DFT results

Crystal & Space group & Theory & Result \\
\hline
PaS2I & Pmmn & r²SCAN shifted to the HSE06 gap + spin-orbit coupling & RI (long-wavelength limit) 2.77; electronic dielectric constant 7.68; n(589 nm) 3.38; zero-frequency electronic birefringence Δn(0) 0.203; birefringence (λ = 589 nm) 0.289; threshold energy for direct absorption of 1 per micrometer 1.68 eV \\
trigonal potassium iridium silver hydride (K$_2$IrAgH$_6$) & P$\bar{3}$m1 & r²SCAN shifted to the HSE06 gap & RI (long-wavelength limit) 1.87; electronic dielectric constant 3.50; n(589 nm) 1.93; zero-frequency electronic birefringence Δn(0) 0.209; birefringence (λ = 589 nm) 0.252; Abbe value 21 \\
tetragonal LiLuOSe & P4/nmm & r²SCAN shifted to the HSE06 gap & RI (long-wavelength limit) 2.29; electronic dielectric constant 5.23; n(589 nm) 2.38; zero-frequency electronic birefringence Δn(0) 0.109; birefringence (λ = 589 nm) 0.131; Abbe value 20 \\
Rb2KOsO4 & I4/mmm & r²SCAN shifted to the HSE06 gap & RI (long-wavelength limit) 1.90; electronic dielectric constant 3.61; n(589 nm) 1.97; zero-frequency electronic birefringence Δn(0) 0.319; birefringence (λ = 589 nm) 0.380; threshold energy for direct absorption of 1 per micrometer 2.74 eV \\
cubic NbIrCuAl intermetallic & F$\bar{4}$3m & r²SCAN shifted to the HSE06 gap & RI (long-wavelength limit) 4.92; electronic dielectric constant 24.2; n(589 nm) 6.01; threshold energy for direct absorption of 1 per micrometer 1.57 eV; computed offset of the absorption onset above the band gap 1.04 eV; threshold energy for direct absorption of 10 per micrometer 1.58 eV \\
hexagonal calcium aluminum nitride (Ca$_3$AlN$_3$) & P6$_3$/m & r²SCAN shifted to the HSE06 gap & RI (long-wavelength limit) 2.31; electronic dielectric constant 5.33; n(589 nm) 2.59; zero-frequency electronic birefringence Δn(0) 0.166; birefringence (λ = 589 nm) 0.341; threshold energy for direct absorption of 1 per micrometer 2.19 eV \\
monoclinic Cs$_4$AgIBr$_2$ & P2/m & r²SCAN+rVV10 shifted to the HSE06 gap & RI (long-wavelength limit) 1.82; electronic dielectric constant 3.30; n(589 nm) 1.98; zero-frequency electronic birefringence Δn(0) 0.018; birefringence (λ = 589 nm) 0.087; threshold energy for direct absorption of 1 per micrometer 2.66 eV \\
Rb2KUCl6 & C2/m & r²SCAN+U shifted to the HSE06 gap & RI (long-wavelength limit) 1.62; electronic dielectric constant 2.64; n(589 nm) 1.66; zero-frequency electronic birefringence Δn(0) 0.008; birefringence (λ = 589 nm) 0.009; Abbe value 19 \\
tetragonal K$_2$CdBr$_2$F$_2$ & I4/mmm & r²SCAN+rVV10 shifted to the HSE06 gap & RI (long-wavelength limit) 1.67; electronic dielectric constant 2.80; n(589 nm) 1.70; zero-frequency electronic birefringence Δn(0) 0.089; birefringence (λ = 589 nm) 0.099; Abbe value 40 \\
triclinic lithium molybdenum oxide (Li$_2$Mo$_4$O$_{13}$) & P$\bar{1}$ & r²SCAN shifted to the HSE06 gap & RI (long-wavelength limit) 2.11; electronic dielectric constant 4.46; n(589 nm) 2.18; zero-frequency electronic birefringence Δn(0) 0.067; birefringence (λ = 589 nm) 0.074; Abbe value 22 \\
rhombohedral lithium strontium manganese chloride (Li$_2$SrMnCl$_6$) & R3 & r²SCAN+U shifted to the HSE06 gap & RI (long-wavelength limit) 1.72; electronic dielectric constant 2.95; n(589 nm) 1.74; zero-frequency electronic birefringence Δn(0) 0.008; birefringence (λ = 589 nm) 0.008; Abbe value 45 \\
monoclinic scandium rhodium oxide (ScRhO$_3$) & P2$_1$/c & r²SCAN shifted to the HSE06 gap & RI (long-wavelength limit) 2.58; electronic dielectric constant 6.68; n(589 nm) 2.75; zero-frequency electronic birefringence Δn(0) 0.075; birefringence (λ = 589 nm) 0.095; Abbe value 12 \\